DFT results

ZnInGaO$_4$ (R3m, No. 160), $\mathrm{Sb_{Ga}}$, ordered model, neutral, 1e20 defects/cm³; r2SCAN + T-matrix and Boltzmann transport (remark: this method missed its lab check; the real, disordered material conducts heat much less well; rough, as an atom is too loosely held to be harmonic); defect contribution to the mean phonon scattering rate at 0.5 THz 0.68 ns⁻¹; defect contribution to the mean phonon scattering rate at 1 THz 250 ns⁻¹; defect contribution to the mean phonon scattering rate at 1.5 THz 19 ns⁻¹
rutile GeO$_2$ (P4$_2$/mnm, No. 136), $\mathrm{C_{O}}$, charge -1, 1 unpaired electron, no free-carrier scattering, 1e20 defects/cm³; PBEsol (partly with r2SCAN force constants) + T-matrix and Boltzmann transport (remark: the same calculation in r2SCAN missed its lab check on dopants that give free carriers; the defect's scattering is probably a little low; leaves out scattering by the defect's spin or reorientation); defect contribution to the mean phonon scattering rate at 1.5 THz 0.13 ns⁻¹; defect contribution to the mean phonon scattering rate at 2 THz 0.36 ns⁻¹; defect contribution to the mean phonon scattering rate at 3 THz 2.2 ns⁻¹; defect contribution to the mean phonon scattering rate at 4 THz 17 ns⁻¹; defect contribution to the mean phonon scattering rate at 6 THz 44 ns⁻¹; defect contribution to the mean phonon scattering rate at 8 THz 37 ns⁻¹
alpha-Al$_2$O$_3$, $\mathrm{Si_{i}}$, charge +2, no free-carrier scattering, 1e20 defects/cm³; PBEsol (partly with r2SCAN force constants) + T-matrix and Boltzmann transport (remark: the same calculation in r2SCAN missed its lab check on dopants that give free carriers; the defect's scattering is probably a little low); defect contribution to the mean phonon scattering rate at 2 THz 3.3 ns⁻¹; defect contribution to the mean phonon scattering rate at 3 THz 21 ns⁻¹; defect contribution to the mean phonon scattering rate at 4 THz 110 ns⁻¹; defect contribution to the mean phonon scattering rate at 6 THz 380 ns⁻¹; defect contribution to the mean phonon scattering rate at 8 THz 310 ns⁻¹; defect contribution to the mean phonon scattering rate at 12 THz 270 ns⁻¹
monoclinic Ga$_2$O$_3$, $\mathrm{Rh_{Ga}}$, octahedral Ga site, neutral, 1e20 defects/cm³; HSE06 (partly with r2SCAN force constants) + T-matrix and Boltzmann transport (remark: the same calculation in r2SCAN missed its lab check); defect contribution to the mean phonon scattering rate at 1.5 THz 0.50 ns⁻¹; defect contribution to the mean phonon scattering rate at 2 THz 1.7 ns⁻¹; defect contribution to the mean phonon scattering rate at 3 THz 5.2 ns⁻¹; defect contribution to the mean phonon scattering rate at 4 THz 22 ns⁻¹; defect contribution to the mean phonon scattering rate at 6 THz 27 ns⁻¹
zinc-blende GeSi (F$\bar{4}$3m, No. 216), $\mathrm{Rh_{Ge}}$, ordered model, neutral, 1 unpaired electron, 1e20 defects/cm³; r2SCAN + T-matrix and Boltzmann transport (remark: this method missed its lab check; leaves out scattering by the defect's spin or reorientation; rough, as its electronic state depends on the k-points; the real, disordered material conducts heat much less well); defect contribution to the mean phonon scattering rate at 0.5 THz 0.26 ns⁻¹; defect contribution to the mean phonon scattering rate at 1 THz 8.9 ns⁻¹; defect contribution to the mean phonon scattering rate at 1.5 THz 350 ns⁻¹; defect contribution to the mean phonon scattering rate at 2 THz 90 ns⁻¹; defect contribution to the mean phonon scattering rate at 3 THz 74 ns⁻¹; defect contribution to the mean phonon scattering rate at 4 THz 68 ns⁻¹
wurtzite ZnO, $\mathrm{N_{i}}$, charge +1, 2 unpaired electrons, no free-carrier scattering, 1e20 defects/cm³; PBEsol (partly with r2SCAN force constants) + T-matrix and Boltzmann transport (remark: the same calculation in r2SCAN missed its lab check on dopants that give free carriers; the defect's scattering is probably a little low; leaves out scattering by the defect's spin or reorientation; from a small supercell, whose images affect the defect strongly; the longest shear waves are probably too slow); defect contribution to the mean phonon scattering rate at 0.5 THz 0.022 ns⁻¹; defect contribution to the mean phonon scattering rate at 1 THz 0.31 ns⁻¹
C (Fd$\bar{3}$m, No. 227), $\mathrm{Ni_{C}}$, charge +2, no free-carrier scattering, 1e20 defects/cm³; PBEsol (partly with r2SCAN force constants) + T-matrix and Boltzmann transport (remark: the same calculation in r2SCAN missed its lab check on dopants that give free carriers; from a small supercell, whose images affect the defect strongly); defect contribution to the mean phonon scattering rate at 4 THz 1.9 ns⁻¹; defect contribution to the mean phonon scattering rate at 6 THz 74 ns⁻¹; defect contribution to the mean phonon scattering rate at 8 THz 240 ns⁻¹; defect contribution to the mean phonon scattering rate at 12 THz 47 ns⁻¹; defect contribution to the mean phonon scattering rate at 16 THz 100 ns⁻¹; defect contribution to the mean phonon scattering rate at 24 THz 110 ns⁻¹
bixbyite In$_2$O$_3$, $\mathrm{Au_{In}}$, S6-symmetric In site, neutral, 1e20 defects/cm³; HSE06 (partly with r2SCAN force constants) + T-matrix and Boltzmann transport (remark: the same calculation in r2SCAN missed its lab check); defect contribution to the mean phonon scattering rate at 0.5 THz 0.033 ns⁻¹; defect contribution to the mean phonon scattering rate at 1 THz 0.48 ns⁻¹; defect contribution to the mean phonon scattering rate at 1.5 THz 2.5 ns⁻¹; defect contribution to the mean phonon scattering rate at 2 THz 9.5 ns⁻¹; defect contribution to the mean phonon scattering rate at 3 THz 38 ns⁻¹; defect contribution to the mean phonon scattering rate at 4 THz 54 ns⁻¹